Q: What does LDA on rescaled PBEsol geometries give for the tungsten impurity atom on the (111) facet of Rh in Fm-3m (unreconstructed, with the B step (close-packed, with a triangular microfacet), on the vicinal (332) surface with terraces 12.3 Å wide, one W per 8.0 Å of step) (remark: the same calculation in r2SCAN+rVV10 missed its lab check)?
A: The terrace-to-step segregation energy (lowest-energy site on each, positive for enrichment at steps) is 0.54 eV, the ΔE_step per unit step length (W, terrace → step) is -67 meV/Å, the log10 of the step-to-terrace site occupancy ratio (most stable site of each, dilute Boltzmann estimate at 25 °C) is 9.1, the log10 of the step-to-terrace site occupancy ratio (most stable site of each, dilute Boltzmann estimate at 200 °C) is 5.7 and the log10 of the step-to-terrace site occupancy ratio (most stable site of each, dilute Boltzmann estimate at 400 °C) is 4.0.

Q: What does RPBE on rescaled PBEsol geometries give for adsorbed atomic Br on the (0001) surface of Ru in P63/mmc (unreconstructed, with the A step (close-packed, with a square microfacet), on the vicinal (01-19) surface with terraces 10.5 Å wide on average, between A and B steps in turn, one Br per 8.1 Å of step) (remark: the same calculation in r2SCAN+rVV10 missed its lab check)?
A: The terrace-to-step segregation energy (lowest-energy site on each, positive for enrichment at steps) is 0.29 eV, the ΔE_step per unit step length (Br, terrace → step) is -36 meV/Å, the log10 of the step-to-terrace site occupancy ratio (most stable site of each, dilute Boltzmann estimate at 25 °C) is 4.9, the log10 of the step-to-terrace site occupancy ratio (most stable site of each, dilute Boltzmann estimate at 200 °C) is 3.1 and the log10 of the step-to-terrace site occupancy ratio (most stable site of each, dilute Boltzmann estimate at 400 °C) is 2.2.